palmierite-type Ba3Nb2O8, point defect S_O (5-fold site), dopant: S, 3.12% / r2SCAN meta-GGA / calculated maximum gap around the Fermi energy: 4.607 eV / calculated E_gap (HOMO-LUMO): 4.607 eV
Cd2ZnSeTe2 [Cmc21], (100) surface, 6.6 Å film / sX-LDA / ionization potential: 6.15 eV
Pt1 Si1 Y1 [Pnma, orthorhombic], point defect Hf_Y, sublattice concentration 1/8 / r2SCAN meta-GGA / substitutional energy: 0.76 eV
(100) Cu3 Pd4 Sn2 surface [C2/m, monoclinic], 8.0 Å thick film / mTASK / WF: 3.96 eV
N8 Si3 Sn3 [C2, monoclinic], neutral point defect V_Sn (site 2 of 2), 28-atom host supercell / GGA-PBEsol (remark: doubtful) / calculated maximum gap around the Fermi energy: 0.619 eV
(10-10) Au1 Co2 Cu1 Sn4 surface [P-3m1, trigonal], 7.0 Å thick film / HSE06 hybrid DFT (remark: doubtful: it includes the strain energy of another functional's geometry) / surface energy: 1.03 J m⁻²
Al8 Co1 Sc2 [P4/mmm, tetragonal], point defect Ti_Sc, sublattice concentration 1/8 / HSE06 hybrid DFT / substitutional energy: 0.36 eV
Ru2Co5, (0001) film, about 14 Å thick ({111} on the underlying cubic axes) / GGA-PBEsol / WF: 5.33 eV